Simulation summary

DFT (PBE) run on GaAlO₃ (space group Cm, monoclinic), Pb-on-Al substitution (4-fold site), 25% Pb (remark: doubtful) finished: net spin magnetization integrated over the cell = 0.341 Bohr magnetons, largest atomic spin magnetic moment = 0.069 Bohr magnetons
rev-vdW-DF2 run on BN (space group Fmm2, orthorhombic), neutral vacancy on the N sublattice, 24-atom cell (remark: doubtful: the moment doesn't fit the electron count, so bands are partly filled on this k-mesh) finished: net spin magnetization integrated over the cell = 0.721 Bohr magnetons, largest atomic spin magnetic moment = 0.069 Bohr magnetons